DFT results

## Ag3 Au8 (space group C2/m, #12), +3% biaxial strain in the (001) plane, other dimensions held
DFT-LDA results
density of states within about 0.4 eV of the Fermi energy: 0.281 states/eV per atom

## Al2 Cu12 Li1 Mg1 (space group Imm2, #44), +1.6% biaxial strain in the (010) plane
optB86b-vdW results
density of states within about 0.4 eV of the Fermi energy: 0.276 states/eV per atom

## Mo1 Nb2 Se8 Ti1 (space group Pmm2, #25)
SCAN results
density of states within about 0.4 eV of the Fermi energy: 0.608 states/eV per atom

## RaCrS2 (space group P4/nmm), spins ferromagnetic
SCAN results
density of states within about 0.4 eV of the Fermi energy: 0.177 states/eV per atom
DOS spin polarization near EF: 98.67 %
maximum local spin moment: 3.674 μB

## W3ReS8 (space group P-6m2)
GFN1-xTB (tight binding) results
remark: doubtful: it relaxed to a cell whose proportions differ from the given one's by over 8%
density of states within about 0.4 eV of the Fermi energy: 0.204 states/eV per atom

## Al1 As1 Ga6 Sb6 (space group R3m, #160), at 2 GPa
optB88-vdW results
density of states within about 0.4 eV of the Fermi energy: 0.052 states/eV per atom

## ordered W0.75Mo0.25SeTe (space group Pm, #6), -1.5% biaxial strain in the (001) plane
r²SCAN+rVV10 results
density of states within about 0.4 eV of the Fermi energy: 0.247 states/eV per atom

## Ag5PdAl9 (space group R3), +1.2% biaxial strain in the (10-10) plane
HSE06 hybrid DFT results
density of states within about 0.4 eV of the Fermi energy: 0.237 states/eV per atom

## Nb2 Se8 W1 Zr1 (space group Pmm2, #25), on the lattice of VNb2WSe8
HSE06+D3(BJ) results
remark: doubtful: the cells may be in different spin or electronic states, so their differences needn't come from the stated change
density of states within about 0.4 eV of the Fermi energy: 0.393 states/eV per atom

## Ba1 Co1 Ni3 O8 (space group R-3m, #166)
r2SCAN meta-GGA results
density of states within about 0.4 eV of the Fermi energy: 0.400 states/eV per atom
DOS spin polarization near EF: 91.13 %
maximum local spin moment: 0.376 μB

## Ca1 Cu1 Ge3 Pd2 Sr1 (space group P1, #1), +1% uniaxial strain along [001]
HSE06 hybrid DFT results
density of states within about 0.4 eV of the Fermi energy: 0.407 states/eV per atom
E_strained − E_unstrained: 0.486 meV per atom
uniaxial stress (+ tensile, − compressive): 0.630 GPa

## C5 Si6 Sn1 (space group P3m1, #156)
GFN1-xTB (tight binding) results
density of states within about 0.4 eV of the Fermi energy: 0.268 states/eV per atom

## InB7N8 (space group Imm2)
rev-vdW-DF2 results
density of states within about 0.4 eV of the Fermi energy: 0.047 states/eV per atom

## ordered Hf0.5Zr0.5TiAs (space group Cmcm, #63)
GGA-PBEsol results
density of states within about 0.4 eV of the Fermi energy: 0.581 states/eV per atom
polycrystalline shear modulus in the Voigt-Reuss-Hill approximation: 76.66 GPa
polycrystalline Young's modulus (Hill): 196.8 GPa
maximum phonon frequency at Γ (simulation cell): 356.9 cm^-1
ΔE relative to the I4mm configuration: 0.030 meV per atom
ν_VRH: 0.284

## ordered Hf0.5Ti0.5Ir2Zn (space group P4/mmm, #123), P4/mmm order with 33% unlike pairs
r2SCAN meta-GGA results
density of states within about 0.4 eV of the Fermi energy: 0.314 states/eV per atom
E_rel (reference: P4/mmm ordering, 100% unlike pairs): 46.09 meV per atom

## V12PbAs3 (space group Fm-3)
r2SCAN meta-GGA results
density of states within about 0.4 eV of the Fermi energy: 0.804 states/eV per atom

## NiAs-type IrSn (space group P63/mmc)
WC results
density of states within about 0.4 eV of the Fermi energy: 0.442 states/eV per atom

## Ga5 In2 P1 Sb6 (space group R3m, #160), on the lattice of In2Ga5PAs6
r2SCAN meta-GGA results
density of states within about 0.4 eV of the Fermi energy: 0.066 states/eV per atom

## Al6 Cu5 (space group Immm, #71)
r2SCAN meta-GGA results
density of states within about 0.4 eV of the Fermi energy: 0.241 states/eV per atom

## Ce1 Co3 Pu4 (space group I4/mcm, #140)
PBEsol+SOC results
density of states within about 0.4 eV of the Fermi energy: 2.851 states/eV per atom
maximum local spin moment: 4.396 μB
magnitude of the largest atomic orbital magnetic moment: 1.954 μB

## ordered Sr2Au3Al0.5Ga0.5 (space group Fmm2, #42)
r2SCAN meta-GGA results
density of states within about 0.4 eV of the Fermi energy: 0.507 states/eV per atom

## NbPd6Cu (space group Amm2), +3% biaxial strain in the (010) plane, other dimensions held
r2SCAN meta-GGA results
density of states within about 0.4 eV of the Fermi energy: 0.721 states/eV per atom
average in-plane stress (tensile positive): 10.70 GPa

## TiMnV4Mo2 (space group Pmmn)
optPBE-vdW results
density of states within about 0.4 eV of the Fermi energy: 1.089 states/eV per atom

## Co3 Ru1 Si8 (space group Cmmm, #65), at 12 GPa
r²SCAN+rVV10 results
density of states within about 0.4 eV of the Fermi energy: 0.356 states/eV per atom